Relaxed structures from a DFT study of an adatom of Fe on free-standing monolayer 2H-MoSe2

They can include metastable forms and reference structures, such as a clean host or a free molecule. Learned potentials proposed many of the starting structures, and made any amorphous part.

A slab (FeMo36Se72, charge -1, net moment 3 μB), relaxed in HSE06:
109
Lattice="19.6876 0 0 -9.8438 17.05 0 0 0 19" pbc="T T F"
Se 0.001 1.904 6.613
Se 16.406 1.904 6.613
Se 6.556 13.258 6.612
Se 9.851 13.259 6.612
Se -8.195 16.101 6.612
Se 4.914 16.101 6.611
Se 8.203 16.105 6.579
Se 3.281 1.896 6.658
Se 6.563 1.895 6.671
Se 9.844 1.895 6.671
Se 13.126 1.896 6.658
Se -1.64 4.742 6.657
Se 1.641 4.739 6.661
Se 4.921 4.739 6.672
Se 8.203 4.738 6.676
Se 11.485 4.739 6.672
Se 14.766 4.739 6.661
Se -3.281 7.581 6.668
Se 0 7.581 6.668
Se 3.281 7.579 6.673
Se 6.562 7.58 6.672
Se 9.845 7.58 6.672
Se 13.125 7.579 6.673
Se -4.92 10.419 6.668
Se -1.64 10.42 6.671
Se 1.639 10.419 6.667
Se 4.921 10.42 6.661
Se 8.203 10.423 6.658
Se 11.486 10.42 6.661
Se -6.558 13.26 6.656
Se -3.279 13.261 6.667
Se -0.002 13.261 6.667
Se 3.277 13.26 6.655
Se -4.92 16.104 6.66
Se -1.64 16.104 6.672
Se 1.639 16.104 6.66
Mo 8.203 14.236 8.227
Mo 6.583 17.039 8.227
Mo 9.823 17.039 8.227
Mo 6.558 0 8.318
Mo 9.849 0 8.318
Mo 1.627 2.832 8.294
Mo 4.918 2.841 8.316
Mo 8.203 2.842 8.323
Mo 11.489 2.841 8.316
Mo 14.78 2.832 8.294
Mo 18.047 2.826 8.283
Mo -3.28 5.682 8.311
Mo 0 5.682 8.311
Mo 3.277 5.682 8.319
Mo 6.561 5.686 8.323
Mo 9.846 5.686 8.323
Mo 13.129 5.682 8.319
Mo -4.92 8.527 8.319
Mo -1.64 8.525 8.319
Mo 1.64 8.527 8.319
Mo 4.923 8.532 8.319
Mo 8.203 8.533 8.316
Mo 11.484 8.532 8.319
Mo -6.564 11.37 8.31
Mo -3.282 11.369 8.318
Mo 0.001 11.368 8.318
Mo 3.283 11.37 8.31
Mo 6.565 11.386 8.294
Mo 9.842 11.387 8.294
Mo -4.924 14.21 8.31
Mo -1.64 14.208 8.319
Mo 1.643 14.21 8.309
Mo 4.936 14.218 8.281
Mo 11.471 14.218 8.282
Mo -6.578 17.045 8.293
Mo 3.297 17.045 8.293
Se -0.034 1.837 9.932
Se 16.441 1.837 9.932
Se 3.261 1.884 9.95
Se 13.146 1.884 9.95
Se -1.64 4.713 9.948
Se -6.583 13.275 9.947
Se 3.302 13.275 9.947
Se 6.596 13.323 9.931
Se 9.811 13.323 9.931
Se -8.269 16.103 9.931
Se 4.988 16.103 9.931
Se 6.556 1.893 9.968
Se 9.851 1.893 9.968
Se 1.629 4.717 9.958
Se 4.916 4.733 9.969
Se 8.203 4.738 9.972
Se 11.491 4.733 9.969
Se 14.778 4.716 9.958
Se -3.28 7.572 9.966
Se -0.001 7.572 9.966
Se 3.281 7.58 9.967
Se 6.564 7.587 9.969
Se 9.843 7.587 9.969
Se 13.126 7.58 9.968
Se -4.927 10.425 9.966
Se -1.64 10.421 9.968
Se 1.646 10.425 9.966
Se 4.934 10.442 9.958
Se 8.203 10.446 9.95
Se 11.472 10.442 9.958
Se -3.287 13.265 9.965
Se 0.006 13.265 9.965
Se -4.945 16.104 9.957
Se -1.64 16.104 9.967
Se 1.664 16.104 9.957
Fe 8.203 16.107 10.221
Se 8.204 16.106 12.421

A slab (FeMo36Se72, charge -2, net moment 2 μB), relaxed in r2SCAN+rVV10:
109
Lattice="19.822 0 0 -9.911 17.1663 0 0 0 19" pbc="T T F"
Se -0.004 1.904 7.299
Se 3.294 1.907 7.273
Se 6.608 1.906 7.259
Se 9.921 1.908 7.273
Se 13.22 1.904 7.299
Se -1.657 4.747 7.294
Se 14.872 4.747 7.294
Se 1.647 4.759 7.273
Se 4.954 4.767 7.26
Se 8.261 4.767 7.26
Se 11.568 4.76 7.273
Se -3.303 7.618 7.268
Se -0.002 7.626 7.263
Se 3.303 7.63 7.259
Se 6.608 7.631 7.26
Se 9.913 7.63 7.259
Se 13.217 7.626 7.263
Se -4.956 10.49 7.262
Se -1.651 10.49 7.262
Se 1.653 10.493 7.263
Se 4.961 10.499 7.273
Se 8.255 10.498 7.273
Se 11.562 10.493 7.263
Se -6.617 13.357 7.269
Se -3.304 13.352 7.262
Se 0.01 13.357 7.268
Se 3.32 13.366 7.293
Se 6.608 13.357 7.299
Se 9.896 13.367 7.294
Se -8.28 16.218 7.294
Se -4.959 16.212 7.263
Se -1.649 16.212 7.263
Se 1.673 16.218 7.293
Se 16.519 1.864 7.385
Se 4.992 16.233 7.384
Se 8.222 16.234 7.386
Mo 3.311 -0.002 8.927
Mo 6.607 0.001 8.915
Mo 9.904 -0.001 8.926
Mo 1.652 2.861 8.941
Mo 4.96 2.859 8.916
Mo 8.256 2.86 8.916
Mo 11.563 2.861 8.941
Mo -3.304 5.727 8.941
Mo 0.003 5.728 8.926
Mo 3.305 5.726 8.916
Mo 6.607 5.722 8.911
Mo 9.91 5.726 8.916
Mo 13.212 5.728 8.926
Mo -4.952 8.582 8.918
Mo -1.655 8.582 8.918
Mo 1.653 8.582 8.914
Mo 4.953 8.58 8.916
Mo 8.263 8.58 8.916
Mo 11.562 8.582 8.915
Mo -6.606 11.447 8.918
Mo -3.304 11.444 8.914
Mo -0.001 11.447 8.917
Mo 3.3 11.438 8.926
Mo 6.608 11.444 8.94
Mo 9.916 11.438 8.926
Mo -8.255 14.302 8.942
Mo -4.957 14.302 8.918
Mo -1.65 14.302 8.918
Mo 1.648 14.303 8.941
Mo 0.017 0.035 8.97
Mo 13.198 0.033 8.969
Mo -1.612 2.858 8.97
Mo 14.828 2.859 8.969
Mo 4.976 14.273 8.969
Mo 8.239 14.273 8.97
Mo 16.517 -0.001 9.083
Se 0.028 1.923 10.641
Se 3.317 1.909 10.581
Se 6.608 1.906 10.571
Se 9.899 1.909 10.58
Se 13.188 1.922 10.64
Se -1.638 4.795 10.597
Se 1.66 4.778 10.581
Se 4.959 4.77 10.567
Se 8.256 4.77 10.567
Se 11.555 4.778 10.581
Se 14.853 4.796 10.597
Se -3.303 7.64 10.582
Se 0.002 7.638 10.574
Se 3.303 7.63 10.571
Se 6.608 7.626 10.567
Se 9.912 7.63 10.571
Se 13.213 7.638 10.574
Se -4.953 10.491 10.571
Se -1.654 10.492 10.57
Se 1.645 10.484 10.573
Se 4.951 10.478 10.58
Se 8.264 10.478 10.581
Se 11.57 10.484 10.574
Se -6.597 13.346 10.582
Se -3.303 13.348 10.57
Se -0.009 13.346 10.581
Se 3.287 13.325 10.596
Se 6.608 13.32 10.64
Se 9.928 13.325 10.597
Se -8.229 16.21 10.597
Se -4.946 16.209 10.574
Se -1.661 16.209 10.573
Se 1.621 16.21 10.596
Se 16.519 2.058 10.771
Se 4.824 16.136 10.771
Se 8.39 16.137 10.773
Fe 16.518 0 11.741

A slab (FeMo36Se72, charge -2, net moment 4 μB), relaxed in r2SCAN+rVV10:
109
Lattice="19.822 0 0 -9.911 17.1663 0 0 0 19" pbc="T T F"
Se -0.005 1.903 7.3
Se 3.294 1.907 7.276
Se 6.607 1.905 7.261
Se 9.921 1.907 7.276
Se 13.221 1.903 7.3
Se -1.657 4.747 7.296
Se 14.872 4.747 7.296
Se 1.647 4.759 7.276
Se 4.954 4.767 7.263
Se 8.261 4.767 7.263
Se 11.567 4.759 7.276
Se -3.304 7.617 7.271
Se -0.002 7.626 7.266
Se 3.303 7.629 7.261
Se 6.607 7.631 7.263
Se 9.912 7.629 7.262
Se 13.216 7.626 7.267
Se -4.956 10.489 7.265
Se -1.651 10.49 7.265
Se 1.653 10.493 7.266
Se 4.961 10.498 7.276
Se 8.254 10.498 7.276
Se 11.561 10.493 7.267
Se -6.617 13.357 7.271
Se -3.304 13.351 7.265
Se 0.01 13.357 7.271
Se 3.319 13.366 7.296
Se 6.608 13.357 7.3
Se 9.896 13.366 7.296
Se -8.28 16.218 7.296
Se -4.959 16.212 7.266
Se -1.649 16.212 7.266
Se 1.673 16.218 7.296
Se 16.518 1.864 7.386
Se 4.992 16.233 7.386
Se 8.223 16.233 7.386
Mo 6.607 0.001 8.918
Mo 1.651 2.86 8.943
Mo 4.96 2.859 8.919
Mo 8.255 2.859 8.919
Mo 11.564 2.859 8.943
Mo -3.304 5.726 8.944
Mo 0.002 5.728 8.929
Mo 3.305 5.726 8.919
Mo 6.607 5.721 8.915
Mo 9.91 5.726 8.919
Mo 13.212 5.728 8.929
Mo -4.952 8.582 8.921
Mo -1.655 8.582 8.921
Mo 1.653 8.582 8.918
Mo 4.952 8.579 8.919
Mo 8.262 8.579 8.919
Mo 11.561 8.582 8.918
Mo -6.606 11.447 8.921
Mo -3.304 11.443 8.918
Mo -0.001 11.447 8.921
Mo 3.299 11.438 8.929
Mo 6.607 11.445 8.943
Mo 9.915 11.438 8.929
Mo -8.255 14.302 8.944
Mo -4.957 14.302 8.921
Mo -1.65 14.302 8.921
Mo 1.648 14.302 8.943
Mo -6.6 17.164 8.929
Mo -0.007 17.164 8.929
Mo 0.017 0.033 8.972
Mo 13.198 0.033 8.972
Mo -1.614 2.858 8.971
Mo 14.829 2.858 8.972
Mo 4.977 14.273 8.972
Mo 8.238 14.273 8.972
Mo 16.518 -0.001 9.083
Se 0.027 1.922 10.642
Se 3.316 1.909 10.583
Se 6.607 1.906 10.574
Se 9.899 1.909 10.583
Se 13.188 1.922 10.642
Se -1.638 4.795 10.599
Se 1.66 4.778 10.583
Se 4.958 4.769 10.571
Se 8.256 4.769 10.571
Se 11.555 4.777 10.583
Se 14.853 4.795 10.6
Se -3.303 7.639 10.584
Se 0.002 7.638 10.577
Se 3.303 7.629 10.574
Se 6.607 7.625 10.571
Se 9.912 7.629 10.575
Se 13.213 7.638 10.577
Se -4.953 10.491 10.574
Se -1.654 10.491 10.573
Se 1.645 10.483 10.577
Se 4.951 10.478 10.583
Se 8.263 10.478 10.584
Se 11.57 10.483 10.577
Se -6.598 13.346 10.584
Se -3.304 13.348 10.573
Se -0.009 13.346 10.584
Se 3.287 13.325 10.599
Se 6.607 13.32 10.642
Se 9.928 13.326 10.6
Se -8.229 16.21 10.599
Se -4.947 16.209 10.577
Se -1.661 16.209 10.577
Se 1.621 16.21 10.599
Se 16.518 2.058 10.773
Se 4.824 16.136 10.773
Se 8.39 16.136 10.773
Fe 16.518 -0.001 11.739

A slab (FeMo36Se72, charge -2, net moment 4 μB), relaxed in r2SCAN+rVV10:
109
Lattice="19.822 0 0 -9.911 17.1663 0 0 0 19" pbc="T T F"
Se 6.604 1.896 7.344
Se 9.915 1.894 7.344
Se 4.946 4.762 7.337
Se 8.26 4.763 7.322
Se 11.571 4.763 7.337
Se 3.293 7.631 7.343
Se 6.603 7.632 7.322
Se 9.916 7.631 7.322
Se 13.228 7.632 7.345
Se 4.948 10.498 7.343
Se 8.26 10.5 7.337
Se 11.571 10.499 7.344
Se 3.293 1.896 7.379
Se 13.227 1.896 7.381
Se 1.636 4.763 7.379
Se 14.882 4.764 7.38
Se -3.293 7.608 7.382
Se -0.011 7.606 7.382
Se -4.951 10.493 7.362
Se -1.652 10.486 7.369
Se 1.646 10.493 7.361
Se -6.62 13.372 7.382
Se -3.309 13.354 7.37
Se 0.003 13.353 7.369
Se 3.318 13.372 7.383
Se 6.604 13.368 7.38
Se 9.916 13.365 7.38
Se -4.98 16.213 7.381
Se -1.652 16.206 7.361
Se 1.676 16.214 7.382
Se -0.031 1.889 7.508
Se 16.549 1.889 7.512
Se -1.651 4.703 7.471
Se -8.316 16.245 7.472
Se 5.011 16.244 7.47
Se 8.26 16.248 7.51
Mo 1.688 2.881 9.043
Mo 4.968 2.862 9.004
Mo 8.259 2.862 8.987
Mo 11.551 2.863 9.005
Mo 14.828 2.884 9.045
Mo 3.31 5.731 9.004
Mo 6.611 5.723 8.977
Mo 9.907 5.724 8.977
Mo 13.206 5.731 9.005
Mo -4.953 8.584 9.015
Mo -1.653 8.586 9.033
Mo 1.653 8.583 9.014
Mo 4.956 8.582 8.987
Mo 8.26 8.578 8.977
Mo 11.562 8.582 8.988
Mo -6.606 11.446 9.015
Mo -3.301 11.445 9.021
Mo -0.002 11.445 9.02
Mo 3.303 11.443 9.014
Mo 6.602 11.433 9.004
Mo 9.916 11.431 9.005
Mo -4.954 14.304 9.033
Mo -1.652 14.302 9.021
Mo 1.648 14.303 9.033
Mo 8.261 14.262 9.045
Mo -3.305 17.165 9.014
Mo 0 17.163 9.014
Mo 3.313 0.011 9.063
Mo 13.207 0.009 9.063
Mo 0.014 5.722 9.062
Mo 16.505 5.724 9.063
Mo 4.962 14.293 9.063
Mo 11.558 14.291 9.063
Mo 16.544 0.012 9.192
Mo 19.794 0.018 9.192
Mo 18.174 2.83 9.192
Se 4.975 4.779 10.646
Se 8.259 4.775 10.634
Se 11.542 4.78 10.647
Se 6.613 7.625 10.634
Se 9.904 7.625 10.635
Se 8.259 10.467 10.646
Se 3.356 1.928 10.698
Se 6.621 1.915 10.656
Se 9.897 1.914 10.656
Se 13.163 1.928 10.698
Se -1.651 4.811 10.749
Se 1.696 4.802 10.698
Se 14.822 4.803 10.698
Se -3.312 7.648 10.691
Se 0.009 7.646 10.69
Se 3.318 7.637 10.656
Se 13.202 7.638 10.656
Se -4.958 10.489 10.67
Se -1.651 10.497 10.681
Se 1.654 10.489 10.669
Se 4.956 10.473 10.656
Se 11.563 10.474 10.656
Se -6.595 13.335 10.692
Se -3.298 13.348 10.681
Se -0.006 13.347 10.681
Se 3.293 13.334 10.69
Se 6.6 13.296 10.698
Se 9.919 13.294 10.699
Se -8.224 16.192 10.748
Se -4.936 16.21 10.692
Se -1.652 16.215 10.669
Se 1.631 16.21 10.691
Se 4.918 16.19 10.751
Se 0.164 2.003 10.926
Se 16.355 2.001 10.921
Se 8.258 16.022 10.924
Fe 18.171 0.952 11.678

A slab (FeMo36Se72, charge -2, net moment 2 μB), relaxed in r2SCAN+rVV10:
109
Lattice="19.822 0 0 -9.911 17.1663 0 0 0 19" pbc="T T F"
Se 6.605 1.895 7.341
Se 9.915 1.894 7.342
Se 4.948 4.762 7.334
Se 8.261 4.763 7.319
Se 11.572 4.764 7.335
Se 3.294 7.631 7.34
Se 6.604 7.632 7.319
Se 9.917 7.631 7.319
Se 13.229 7.633 7.342
Se 4.949 10.498 7.341
Se 8.261 10.5 7.334
Se 11.573 10.499 7.341
Se 3.295 1.896 7.376
Se 13.227 1.895 7.378
Se 1.637 4.764 7.376
Se 14.884 4.765 7.378
Se -3.291 7.609 7.38
Se -0.01 7.607 7.38
Se -4.949 10.493 7.359
Se -1.65 10.485 7.367
Se 1.647 10.493 7.359
Se -6.618 13.372 7.379
Se -3.307 13.354 7.367
Se 0.005 13.353 7.367
Se 3.318 13.372 7.38
Se 6.604 13.367 7.377
Se 9.917 13.365 7.377
Se -4.979 16.212 7.379
Se -1.651 16.206 7.359
Se 1.676 16.213 7.38
Se -0.028 1.888 7.505
Se 16.551 1.889 7.513
Se -1.651 4.701 7.471
Se -8.316 16.245 7.471
Se 5.013 16.245 7.471
Se 8.262 16.247 7.508
Mo 6.607 -0.001 9.012
Mo 1.689 2.882 9.039
Mo 4.97 2.862 9.001
Mo 8.26 2.862 8.984
Mo 11.552 2.862 9.002
Mo 14.826 2.885 9.042
Mo 3.312 5.731 9.001
Mo 6.613 5.723 8.974
Mo 9.908 5.724 8.974
Mo 13.208 5.732 9.002
Mo -4.951 8.585 9.012
Mo -1.651 8.586 9.031
Mo 1.654 8.583 9.011
Mo 4.958 8.582 8.984
Mo 8.261 8.578 8.974
Mo 11.563 8.582 8.985
Mo -6.605 11.446 9.012
Mo -3.299 11.445 9.019
Mo -0.002 11.445 9.019
Mo 3.304 11.443 9.012
Mo 6.604 11.433 9.001
Mo 9.918 11.431 9.001
Mo -4.952 14.303 9.031
Mo -1.65 14.301 9.019
Mo 1.649 14.303 9.031
Mo 8.261 14.261 9.041
Mo 0 17.163 9.012
Mo 3.314 0.011 9.06
Mo 13.205 0.01 9.062
Mo 0.016 5.722 9.06
Mo 16.505 5.727 9.062
Mo 4.963 14.292 9.061
Mo 11.56 14.291 9.061
Mo 16.55 0.012 9.192
Mo 19.794 0.019 9.191
Mo 18.178 2.825 9.192
Se 4.977 4.779 10.643
Se 8.261 4.775 10.632
Se 11.543 4.78 10.644
Se 6.615 7.625 10.631
Se 9.906 7.625 10.632
Se 8.261 10.467 10.643
Se 3.358 1.929 10.694
Se 6.622 1.916 10.653
Se 9.898 1.914 10.653
Se 13.163 1.928 10.696
Se -1.65 4.809 10.747
Se 1.698 4.802 10.696
Se 14.822 4.804 10.695
Se -3.311 7.649 10.69
Se 0.01 7.646 10.688
Se 3.32 7.636 10.653
Se 13.203 7.638 10.653
Se -4.957 10.489 10.668
Se -1.65 10.497 10.68
Se 1.655 10.489 10.667
Se 4.957 10.473 10.653
Se 11.564 10.474 10.654
Se -6.593 13.335 10.69
Se -3.297 13.348 10.679
Se -0.005 13.347 10.679
Se 3.294 13.334 10.688
Se 6.601 13.296 10.696
Se 9.92 13.294 10.695
Se -8.222 16.192 10.746
Se -4.935 16.21 10.689
Se -1.651 16.215 10.667
Se 1.631 16.21 10.69
Se 4.92 16.19 10.748
Se 0.168 2 10.927
Se 16.353 2.003 10.92
Se 8.262 16.02 10.924
Fe 18.169 0.953 11.681

A slab (FeMo36Se72, charge -2, net moment 2 μB), relaxed in r2SCAN+rVV10:
109
Lattice="19.822 0 0 -9.911 17.1663 0 0 0 19" pbc="T T F"
Se 0.002 1.908 7.111
Se 3.301 1.907 7.111
Se 6.608 1.906 7.1
Se 9.915 1.907 7.111
Se 13.213 1.908 7.11
Se -1.654 4.76 7.123
Se 1.651 4.765 7.111
Se 4.955 4.767 7.103
Se 8.261 4.767 7.103
Se 11.564 4.765 7.111
Se 14.87 4.76 7.122
Se -3.304 7.626 7.107
Se -0.001 7.63 7.108
Se 3.303 7.629 7.1
Se 6.608 7.63 7.103
Se 9.912 7.629 7.1
Se 13.216 7.63 7.108
Se -4.955 10.49 7.107
Se -1.652 10.49 7.107
Se 1.651 10.491 7.108
Se 4.958 10.493 7.111
Se 8.257 10.492 7.111
Se 11.564 10.491 7.108
Se 6.608 13.349 7.11
Se -6.61 13.352 7.107
Se -3.303 13.351 7.107
Se 0.003 13.353 7.106
Se 3.309 13.357 7.122
Se 9.906 13.357 7.123
Se -8.267 16.213 7.123
Se -4.955 16.21 7.108
Se -1.651 16.21 7.108
Se 1.66 16.213 7.122
Se 16.519 1.894 7.153
Se 4.967 16.218 7.154
Se 8.249 16.218 7.153
Mo 0.01 0.03 8.783
Mo 3.309 0 8.764
Mo 6.608 0.006 8.758
Mo 9.907 0 8.764
Mo 13.204 0.03 8.782
Mo 16.52 0 8.815
Mo -1.62 2.854 8.783
Mo 1.648 2.858 8.768
Mo 4.963 2.859 8.758
Mo 8.253 2.859 8.757
Mo 11.568 2.858 8.767
Mo 14.835 2.854 8.782
Mo -3.304 5.733 8.773
Mo 0.003 5.725 8.764
Mo 3.306 5.728 8.757
Mo 6.608 5.722 8.754
Mo 9.909 5.728 8.757
Mo 13.212 5.725 8.764
Mo -4.948 8.582 8.762
Mo -1.659 8.582 8.762
Mo 1.658 8.579 8.758
Mo 4.951 8.578 8.757
Mo 8.264 8.577 8.758
Mo 11.557 8.579 8.759
Mo -6.604 11.45 8.762
Mo -3.303 11.444 8.76
Mo -0.003 11.45 8.761
Mo 3.302 11.44 8.764
Mo 6.608 11.449 8.768
Mo 9.913 11.439 8.764
Mo -8.249 14.299 8.773
Mo -4.959 14.299 8.762
Mo -1.648 14.299 8.762
Mo 1.642 14.299 8.772
Mo 4.977 14.28 8.783
Mo 8.238 14.281 8.783
Se 3.311 1.91 10.415
Se 6.608 1.908 10.415
Se 9.904 1.91 10.415
Se -1.645 4.781 10.424
Se 1.659 4.772 10.415
Se 4.958 4.769 10.409
Se 8.258 4.769 10.41
Se 11.557 4.772 10.415
Se 14.86 4.781 10.423
Se -3.303 7.636 10.423
Se 0.002 7.634 10.414
Se 3.305 7.629 10.415
Se 6.608 7.627 10.409
Se 9.911 7.628 10.416
Se 13.213 7.633 10.414
Se -4.954 10.491 10.415
Se -1.653 10.491 10.415
Se 1.649 10.486 10.413
Se 4.955 10.482 10.415
Se 8.26 10.482 10.415
Se 11.566 10.486 10.414
Se -6.601 13.347 10.424
Se -3.303 13.35 10.415
Se -0.006 13.347 10.423
Se 3.296 13.339 10.423
Se 9.919 13.339 10.424
Se -8.244 16.211 10.424
Se -4.95 16.211 10.414
Se -1.656 16.211 10.414
Se 1.638 16.211 10.423
Se 0.02 1.918 10.453
Se 13.196 1.918 10.452
Se 16.518 1.953 10.472
Se 6.607 13.329 10.453
Se 4.916 16.189 10.471
Se 8.3 16.189 10.472
Fe 16.519 0 11.9

A slab (FeMo36Se72, charge -2, net moment 6 μB), relaxed in r2SCAN+rVV10:
109
Lattice="19.822 0 0 -9.911 17.1663 0 0 0 19" pbc="T T F"
Se -0.002 1.909 7.207
Se 3.299 1.911 7.173
Se 6.608 1.909 7.159
Se 9.916 1.91 7.173
Se 13.219 1.91 7.206
Se -1.657 4.742 7.21
Se 14.871 4.744 7.208
Se 1.649 4.767 7.179
Se 4.955 4.772 7.165
Se 8.26 4.772 7.164
Se 11.565 4.766 7.179
Se -3.303 7.612 7.184
Se -0.002 7.623 7.176
Se 3.305 7.632 7.172
Se 6.607 7.635 7.173
Se 9.91 7.632 7.171
Se 13.216 7.623 7.176
Se -4.958 10.484 7.172
Se -1.65 10.484 7.172
Se 1.657 10.492 7.178
Se 4.961 10.497 7.19
Se 8.253 10.497 7.191
Se 11.557 10.492 7.177
Se -3.304 13.347 7.166
Se -6.618 13.352 7.177
Se 0.011 13.352 7.177
Se 3.326 13.363 7.214
Se 6.609 13.361 7.234
Se 9.889 13.363 7.214
Se -8.274 16.217 7.195
Se -4.958 16.211 7.162
Se -1.65 16.21 7.162
Se 1.665 16.217 7.194
Se 16.519 1.851 7.305
Se 4.991 16.231 7.303
Se 8.223 16.231 7.301
Mo 3.317 0.002 8.825
Mo 6.606 0.001 8.811
Mo 9.899 0.002 8.825
Mo 1.662 2.868 8.842
Mo 4.961 2.863 8.816
Mo 8.255 2.863 8.816
Mo 11.554 2.866 8.842
Mo 0.007 5.724 8.838
Mo 3.306 5.725 8.823
Mo 6.608 5.722 8.819
Mo 9.908 5.725 8.823
Mo 13.209 5.724 8.838
Mo -4.954 8.579 8.829
Mo -1.653 8.58 8.829
Mo 1.652 8.58 8.826
Mo 4.954 8.581 8.83
Mo 8.261 8.58 8.83
Mo 11.562 8.581 8.826
Mo -6.607 11.443 8.826
Mo -3.304 11.44 8.821
Mo -0.002 11.442 8.826
Mo 3.302 11.433 8.844
Mo 9.914 11.433 8.844
Mo -8.254 14.305 8.848
Mo -4.956 14.304 8.818
Mo -1.652 14.303 8.818
Mo 1.647 14.305 8.848
Mo 0.03 0.034 8.873
Mo 13.181 0.034 8.873
Mo -1.615 2.853 8.886
Mo 14.831 2.856 8.886
Mo 16.518 5.718 8.854
Mo 6.606 11.435 8.861
Mo 4.966 14.279 8.902
Mo 8.251 14.282 8.902
Mo 6.608 17.153 9.016
Se 0.043 1.926 10.539
Se 3.324 1.911 10.479
Se 6.608 1.907 10.467
Se 9.891 1.91 10.479
Se 13.173 1.927 10.539
Se -1.636 4.792 10.509
Se 1.666 4.779 10.488
Se 4.96 4.768 10.471
Se 8.255 4.768 10.472
Se 11.549 4.778 10.487
Se 14.85 4.793 10.51
Se -3.303 7.637 10.49
Se 0.002 7.635 10.484
Se 3.304 7.626 10.48
Se 6.608 7.622 10.478
Se 9.912 7.626 10.48
Se 13.212 7.635 10.483
Se -4.953 10.49 10.477
Se -1.655 10.49 10.477
Se 1.641 10.48 10.484
Se 4.949 10.471 10.499
Se 8.266 10.472 10.498
Se 11.573 10.481 10.485
Se -6.593 13.346 10.483
Se -3.304 13.35 10.47
Se -0.015 13.346 10.483
Se 3.273 13.32 10.514
Se 9.942 13.32 10.514
Se -8.213 16.213 10.499
Se -4.943 16.211 10.471
Se -1.665 16.211 10.47
Se 1.605 16.213 10.499
Se 16.518 2.014 10.626
Se 6.609 13.314 10.555
Se 4.808 16.159 10.618
Se 8.407 16.159 10.62
Fe 6.607 17.145 11.841

A slab (FeMo36Se72, net moment 4 μB), relaxed in HSE06:
109
Lattice="19.6876 0 0 -9.8438 17.05 0 0 0 19" pbc="T T F"
Se 0.01 1.912 7.106
Se 3.276 1.888 7.138
Se 6.561 1.889 7.131
Se 9.846 1.889 7.131
Se 13.131 1.888 7.138
Se 16.397 1.912 7.106
Se -1.64 4.741 7.126
Se 1.649 4.735 7.126
Se 4.924 4.735 7.124
Se 8.203 4.734 7.126
Se 11.483 4.735 7.124
Se 14.758 4.735 7.126
Se -3.285 7.586 7.123
Se 0.004 7.586 7.123
Se 3.286 7.585 7.128
Se 6.565 7.582 7.135
Se 9.842 7.582 7.135
Se 13.121 7.584 7.128
Se -4.931 10.431 7.141
Se -1.64 10.427 7.131
Se 1.65 10.431 7.14
Se -3.288 13.266 7.14
Se 0.007 13.266 7.14
Se -4.929 16.098 7.142
Se -1.64 16.102 7.137
Se 1.648 16.098 7.142
Se 4.934 10.436 7.156
Se 8.203 10.429 7.163
Se 11.473 10.436 7.156
Se -6.589 13.271 7.169
Se 3.308 13.271 7.169
Se -8.217 16.079 7.157
Se 4.936 16.08 7.157
Se 6.636 13.312 7.293
Se 9.771 13.312 7.293
Se 8.204 16.058 7.265
Mo 3.277 0.002 8.79
Mo 6.56 -0.001 8.787
Mo 9.847 -0.001 8.787
Mo 13.13 0.002 8.791
Mo -0.006 0.079 8.763
Mo 16.413 0.079 8.763
Mo -1.64 2.845 8.773
Mo 1.639 2.847 8.785
Mo 4.921 2.844 8.779
Mo 8.203 2.84 8.777
Mo 11.486 2.844 8.779
Mo 14.767 2.847 8.785
Mo -3.285 5.689 8.771
Mo 0.005 5.689 8.771
Mo 3.285 5.686 8.775
Mo 6.562 5.679 8.777
Mo 9.844 5.679 8.777
Mo 13.122 5.686 8.775
Mo -4.923 8.527 8.779
Mo -1.64 8.527 8.774
Mo 1.642 8.527 8.779
Mo 4.92 8.522 8.787
Mo 8.203 8.517 8.794
Mo 11.487 8.522 8.787
Mo 6.563 11.338 8.834
Mo 9.844 11.338 8.834
Mo -6.562 11.368 8.806
Mo -3.281 11.368 8.786
Mo 0 11.368 8.786
Mo 3.282 11.368 8.806
Mo -4.923 14.209 8.799
Mo -1.64 14.209 8.787
Mo 1.642 14.209 8.799
Mo -8.199 14.208 8.857
Mo 4.918 14.207 8.857
Mo 8.203 14.256 9.06
Se 3.289 1.9 10.433
Se 6.563 1.897 10.429
Se 9.843 1.897 10.429
Se 13.118 1.9 10.433
Se 1.645 4.75 10.425
Se 4.922 4.737 10.428
Se 8.203 4.733 10.427
Se 11.484 4.737 10.428
Se 14.762 4.75 10.425
Se -1.64 4.751 10.416
Se -3.28 7.579 10.424
Se -0.001 7.579 10.424
Se 3.278 7.574 10.43
Se 6.559 7.564 10.434
Se 9.848 7.564 10.435
Se 13.129 7.574 10.43
Se -4.913 10.413 10.44
Se -1.64 10.416 10.432
Se 1.632 10.413 10.439
Se -3.275 13.26 10.44
Se -0.006 13.26 10.44
Se -8.238 16.14 10.446
Se -4.925 16.109 10.443
Se -1.64 16.104 10.436
Se 1.645 16.109 10.443
Se 4.957 16.14 10.446
Se -0.011 1.945 10.485
Se 16.418 1.945 10.485
Se 4.903 10.392 10.461
Se 8.203 10.38 10.479
Se 11.504 10.392 10.461
Se 6.475 13.179 10.53
Se 9.932 13.179 10.53
Se -6.534 13.255 10.474
Se 3.253 13.255 10.474
Fe 8.204 17.022 10.763
Se 8.202 15.131 11.894
